NH3 adsorbed on the clean Pd(111) surface, intact molecule, surface coverage 0.95 nm^-2 by r2SCAN+rVV10 => closest bonding distance of adsorbate N to surface Pd 2.13 Å, largest change in d(N–H) from the free to the adsorbed molecule 0.001 Å